| Crystal | Symmetry | Functional | Formation energy [eV/atom] |
|---|---|---|---|
| WRuN | I-4m2, no. 119 | MACE-MPA-0 (machine-learned potential) | 0.04 |